DFT results

When Sr3CoZnO6 (space group R-3c) is calculated with r²SCAN (remark: doubtful: the run may have ended in a false, metastable or unconverged electronic or spin state), the density of states within about 0.4 eV of the Fermi level is 0.263 states/eV per atom and the spin polarisation near the Fermi level is -96.47 %.
When a neutral V(O) center (site 1 of 4) in AlSeO4F (space group P-1) (28-atom cell) is calculated with HSE, the computed widest gap near the Fermi level is 4.905 eV and the computed gap between filled and empty levels is 4.905 eV.